Simulation summary

According to M06-SX, monoclinic Na$_2$SnZrSe$_2$S$_2$ in No. 10 (remark: doubtful: it includes the strain energy of another functional's geometry) has a ΔE$_{mix}$ vs. P2/m Na$_2$SnZrSe$_4$ and P2/m Na$_2$SnZrS$_4$ of 12.41 meV/atom.